DFT results

DFT (PBEsol) predicts that the zirconium titanium nitride Zr2TiN3 (space group Immm, no. 71) has a volume of 11.0 Å³/atom.
r2SCAN+rVV10 gives the lanthanum zirconium nitride LaZrN2 (space group R-3m, no. 166) a volume of 14.5 Å³/atom.